Simulation summary

r2SCAN+D3(BJ) run on KTlInTaSe4 (I222) finished: average high-frequency dielectric constant = 6.676, directionally averaged long-wavelength refractive index = 2.584
PBEsol run on Sc2IrAg (Fm-3m) finished: mean atomic volume = 17.5 Å³ per atom
r2SCAN run on ZrGe2 (Fddd) finished: E_form = -0.54 eV/atom
HSE06 run on ZrPd2 (Fddd) finished: mean density of states in a window of roughly ±0.2 eV centred on EF = 0.203 states/eV per atom
MS-B86bl run on GeSi3 (R-3), (0001) biaxial strain, ε = +0.5% finished: mean density of states in a window of roughly ±0.2 eV centred on EF = 0.074 states/eV per atom, E_strain = 0.531 meV atom⁻¹, avg. in-plane stress (+ = tension) = 0.956 GPa
PET-OMat-S (machine-learned potential) run on ZrIr2Pd (P4/mmm) finished: E_form = -0.70 eV/atom
HSE06 run on BiAlO3 (Cm) finished: average nearest-neighbor distance at the 5-coordinate Al site = 1.866 Å
PBEsol run on Zr4N3 (I4/mmm) finished: E_form = -1.69 eV/atom
LAK run on Fr2MnCl6 (Fm-3m) (remark: doubtful: it includes the strain energy of another functional's geometry) finished: E_form = -1.79 eV/atom
PET-OMAD-S (machine-learned potential) run on Hf3TaAl2 (P-3m1) finished: maximum phonon frequency at Γ (simulation cell) = 312.9 cm-1
B3LYP run on Ca2SnGeS4 (P2/m) (remark: without LO-TO splitting) finished: highest Γ-point phonon frequency = 262 cm-1
PBEsol run on CuSbSn (F-43m) (remark: without LO-TO splitting) finished: highest Γ-point phonon frequency = 117 cm-1